## rhombohedral titanium trifluoride [R-3c, no. 167]
r²SCANh results
net magnetic moment μ: 0.25 Bohr magnetons per atom

## La5 Si3 [I4/mcm, no. 140]
revPBE+D3 results
net magnetic moment μ: 0.00 Bohr magnetons per atom

## beta-pyrochlore RbOs2O6
HSEsol results
net magnetic moment μ: 0.11 Bohr magnetons per atom

## Na2Ti2As2O [I4/mmm]
r²SCANh results
remark: in its own antiferromagnetic order
net magnetic moment μ: 0.00 Bohr magnetons per atom

## C15 TaCo2 [Fd-3m, no. 227]
r²SCAN0 results
remark: in its own antiferromagnetic order
net magnetic moment μ: 0.00 Bohr magnetons per atom

## γ-TiAl [P4/mmm]
RPBE results
net magnetic moment μ: 0.00 Bohr magnetons per atom

## heptachromium tricarbide [Pnma, no. 62]
MS2 results
remark: in its own antiferromagnetic order
net magnetic moment μ: 0.00 Bohr magnetons per atom

## Ba4Ru3O10 [Cmce]
revTPSS results
net magnetic moment μ: 0.24 Bohr magnetons per atom

## niobium iron antimonide [F-43m, no. 216]
HSEsol results
net magnetic moment μ: 0.00 Bohr magnetons per atom

## B1 Fe14 Y2 [P4_2/mnm, no. 136]
LDA results
remark: in its own antiferromagnetic order
net magnetic moment μ: 0.00 Bohr magnetons per atom
experimental value: saturation moment per atom = 1.79 μB (tetragonal R2Fe14B, 77 K)

## Heusler Ni2TiGa [Fm-3m]
LAK results
remark: in its own antiferromagnetic order
net magnetic moment μ: 0.00 Bohr magnetons per atom

## FeB-type LaSi [Pnma]
MS2 results
net magnetic moment μ: 0.00 Bohr magnetons per atom